First-principles data

Ni<sub>3</sub>CuSi<sub>8</sub> (space group No. 221) / r²SCAN / magnetic moment per atom: 0.00 Bohr magnetons per atom
In<sub>3</sub>RhO<sub>6</sub> (space group No. 206) / r²SCAN / density: 7.22 g/cm³ / signed distance to the hull of all other phases (positive above): 11 meV atom⁻¹ / cohesive energy per atom: 4.57 eV/atom
MoN (space group Pm-3m) / r²SCAN / density: 7.98 g/cm³ / cohesive energy per atom: 5.65 eV/atom / density of states at the Fermi energy: 0.38 per eV per atom; vs experimental value: MoN (phase not stated): density 9180 kg/m³
Ba<sub>4</sub>ZnInNb<sub>2</sub>O<sub>12</sub> (space group No. 123) / r²SCAN / E<sub>f</sub>: -2.77 eV/atom